compound	symmetry	case	functional	remark	result
Zn3BeSe4	I-42m	lithium substituting for zinc, position 2a, x/a = 0, y/b = 0, z/c = 0	r2SCAN with HSE06 band edges	-	E(0/−) - E_VBM 0.09 eV; E_CBM - E(0/−) 2.89 eV
Na2Tl2OBr2	I4/mmm	-	r2SCAN+rVV10	-	E_exf 11.3 meV/Å^2; exfoliation energy 36 meV/atom; exfoliation energy from a more stable stacking 19.3 meV/Å^2
CeCd	P4/mmm	(211) surface, ending in CeCd over CeCd	DFT (r2SCAN)	-	scalar surface stress ½ Tr f (positive if tensile) 0.8 N/m
KLaS2	R-3m	potassium-on-lanthanum antisite	r2SCAN+rVV10 with HSE06 band edges	-	E(−/2−) - E_VBM 1.14 eV; E_CBM - E(−/2−) 2.35 eV
(111) A15 Cr3Ir surface	-	outermost layer 3 Cr, subsurface Ir and, on the other side, outermost layer Ir, subsurface 3 Cr	DFT (r2SCAN)	-	avg. surface energy γ_s 2.49 J/m^2; isotropic part of the mean tensile surface stress -0.1 N/m
MgZnSe2	Pmn21	vacant selenium site, 2a site (0, 0.43, 0.13), most favorable growth conditions for the defect	r2SCAN+rVV10 with HSE06 band edges	further charges may be stable	formation energy for E_F in the middle of the band gap 2.29 eV
(51-1) Ca5MnO6 surface	C2/m	outermost layer Ca5MnO6, subsurface Ca5MnO6	r2SCAN+U	-	vertical relaxation of surface oxygen (negative towards the centre of the slab) -0.05 Å; vertical relaxation of surface calcium (negative towards the centre of the slab) 0.00 Å; vertical relaxation of surface manganese (negative towards the centre of the slab) -0.21 Å
Ca3Al2N4	C2/c	lithium substituting for calcium, 4e site (0, 0.1, 0.25)	hybrid DFT (HSE06)	-	E(0/−) - E_VBM 0.33 eV; E_CBM - E(0/−) 3.42 eV
Mo9Se11	Cmcm	neutral Mo vacancy, site 8g at 0.19 0.38 0.25, Mo-rich	DFT (r2SCAN)	-	defect formation energy (no ionic relaxation) 2.42 eV; total magnetic moment change ΔM 1.7 Bohr magnetons
RbBe2P3O10	C2/c	fluorine substituting for oxygen, crystallographic site 8f, atomic coordinates (0.17, 0.07, 0.86)	hybrid DFT (HSE06)	-	E(+/−) - E_VBM 4.64 eV; E_CBM - E(+/−) 2.95 eV
(001) Ba3Ti2O7 surface	I4/mmm	outermost layer BaO, subsurface TiO2, from the bulk band edges	hybrid DFT (HSE06)	-	VBM depth below vacuum 3.96 eV
Ca0.5Ba1.5CuO3	Immm	randomly mixed alloy	hybrid DFT (HSE06)	-	computed band gap 2.64 eV